Computed values

Calculations on a La_Zn center in ZnLaSbO in No. 129 with r²SCAN with HSE06 band edges yield an ε(+1/0) − Ev of 0.58 eV and an Ec − ε(+1/0) of 0.00 eV.